{"formula": "NiSi", "sg": "Pnma", "case": "P_i migration, P on the Si site with that atom kicked out in the ground state, along the fastest diffusion direction, [010], PH3 and H2 at 1 bar each, assuming a dilute solution and no compound formation", "xc": "RPBE + harmonic transition-state theory on rescaled r2SCAN geometries and vibrations", "remark": "not checked against measurements; the lowest interstitial has a host atom off its site, which may take a high barrier to reach; in the undisturbed crystal it would dissolve less, bind to vacancies much more strongly and perhaps move faster; one saddle of the network is mostly a move of host atoms, with an assumed prefactor; reaching this path from the most stable site may cost more", "log10 permeability in atoms/(m·s) at 100 °C": -32.6, "log10 permeability in atoms/(m·s) at 400 °C": -8.0, "log10 permeability in atoms/(m·s) at 800 °C": 3.7}
{"formula": "AlRu", "sg": "Pm-3m", "case": "I_i migration, ground state I on an Al site with the Al atom pushed out, 1 bar each of HI and H2, dilute limit, no compound formation", "xc": "r2SCAN+rVV10 + harmonic transition-state theory on rescaled r2SCAN geometries and vibrations", "remark": "not checked against measurements; the lowest interstitial has a host atom off its site, which may take a high barrier to reach; the small cell strains the interstitial, raising its energy; the small cell strains the saddle, raising its energy; reaching this path from the most stable site may cost more", "log10 permeability in atoms/(m·s) at 100 °C": -117.6, "log10 permeability in atoms/(m·s) at 400 °C": -57.6, "log10 permeability in atoms/(m·s) at 800 °C": -29.6}